Simulation summary

r2SCAN+rVV10 run on SrPb₃GeSe₅ in R3m finished: hole mass in the heaviest direction = 1.61 mₑ, holes' distance to the next band at their edge = 0.69 eV, electrons' least distance to the next band, among the states near their edge = 0.67 eV, holes' least distance to the next band, among the states near their edge = 0.46 eV, greatest mass of either carrier in any direction = 1.61 mₑ
r²SCAN run on pyrochlore Lu₂Sn₂O₇ finished: hole mass in the heaviest direction = 1.91 mₑ, holes' distance to the next band at their edge = 0.00 eV, electrons' least distance to the next band, among the states near their edge = 1.97 eV, holes' least distance to the next band, among the states near their edge = 0.00 eV, distance from the electrons' edge to the other spin's = 0.00 eV, distance from the holes' edge to the other spin's = 0.00 eV
r2SCAN+rVV10 run on AgNbS2 in P63/mmc finished: hole mass in the heaviest direction = 2.45 mₑ, holes' distance to the next band at their edge = 0.84 eV, electrons' least distance to the next band, among the states near their edge = 0.92 eV, holes' least distance to the next band, among the states near their edge = 0.47 eV, mean mass of the heavier carrier = 1.44 mₑ, contrast between the electrons' and the holes' directions = 1.5
r2SCAN+rVV10 run on alpha-MoTe₂ finished: hole mass in the heaviest direction = 1.88 mₑ, holes' distance to the next band at their edge = 0.50 eV, electrons' least distance to the next band, among the states near their edge = 0.42 eV, holes' least distance to the next band, among the states near their edge = 0.04 eV, complexity factor of the electrons = 6.1